First-principles data

MgPb₃S₂Se₂ (Pmm2) was studied in HISS, where its average volume per atom equals 26 Å3/atom.

Within DFT (PBEsol), NiPtAs4 (P21/c) is found to have a mean density of states in a window of roughly ±0.4 eV centred on E_F of 0.210 states/eV per atom, a max. Γ phonon freq. (computed cell) of 283.3 cm^-1 and an energy of mixing ΔE_mix (reference states: PtAs₂ and NiAs₂, both in space group Pa3̄) of 16.32 meV atom⁻¹.

Within PET-OMAD-S (machine-learned potential), BeAg₂GeTe₃Se (P1) is found to have a minimum optical phonon frequency ω_min at the Γ point (imaginary modes negative) of 28.05 cm^-1.

Within DFT (PBEsol), SrMgIn₂ intermetallic (Fm3̄m) (remark: without LO-TO splitting) is found to have a highest Γ-point phonon frequency of 151 cm^-1.

Mg3ZnSe4 (P-43m) was studied in DFT (PBEsol) (remark: without LO-TO splitting), where its highest Γ-point phonon frequency equals 304 cm^-1.

Ir₂NiGa intermetallic (P4/mmm) was studied in r2SCAN meta-GGA, where its mean density of states in a window of roughly ±0.2 eV centred on E_F equals 0.739 states/eV per atom, its average Fermi velocity equals 3.469 10⁵ m/s, its polycrystalline shear modulus in the Voigt-Reuss-Hill approximation equals 98.14 GPa, its modulus of elasticity (Hill average) equals 263.0 GPa, its C11 equals 462.6 GPa and its C12 equals 117.7 GPa.

Within r2SCAN meta-GGA, CaPd₂Ge₂ (calcium palladium germanide) (I4/mmm) is found to have an average volume per atom of 19 Å3/atom.

Within DFT-LDA, CaMn₂P₂ (calcium manganese phosphide) (P3̄m1) (uniaxially strained by -0.75% along [0001]) is found to have a net magnetization of 0.8 μB/atom.

Pd₃Zn intermetallic (Pm3̄m) was studied in HSE06 hybrid DFT, where its theoretical E_gap equals 0.0 eV.

Within DFT (PBEsol), MgAl₂GeN₄ (I4̄2m) is found to have an average volume per atom of 11 Å3/atom.

ordered Ga₀.₅Al₀.₅N (Pmmn) ([010], [001] shear strain component = +1.5%) was studied in PET-OMAD-S (machine-learned potential), where its κ_l,avg (300 K) equals 14.65 W/(m·K) and its average lattice thermal conductivity of the isotopically pure crystal at 300 K equals 14.71 W/(m·K).

Within r2SCAN meta-GGA, Au₅Sn intermetallic (C2/m) is found to have a mean density of states in a window of roughly ±0.2 eV centred on E_F of 0.262 states/eV per atom.

Be₄SO₃ (P4̄3m) was studied in DFT (PBEsol), where its aggregate shear-wave velocity V_S equals 6.354 km s⁻¹ and its Debye temperature (elastic) equals 1024 K.

Al₃PAs₂ (P3m1) was studied in HSE06 hybrid DFT, where its theoretical E_gap equals 2.1 eV.

InAlGa2TeSe3 (Cm) (+1.6% biaxial strain in the (100) plane) was studied in PET-MAD-S 1.6+D3(BJ) (machine-learned potential), where its average volume per atom equals 28 Å3/atom.

Within DFT (PBEsol), CeScSi (cerium scandium silicide) (I4/mmm) (under biaxial strain of -2% in the (001) plane) is found to have a minimum optical phonon frequency ω_min at the Γ point (imaginary modes negative) of 62.83 cm^-1.